DFT results

| formula | space group | system | functional | VBM depth below vacuum [eV] |
|---|---|---|---|---|
| PdN₂O₆ | P2₁/c, #14 | 2D form, 1-layer-thick film | HSE | 8.32 |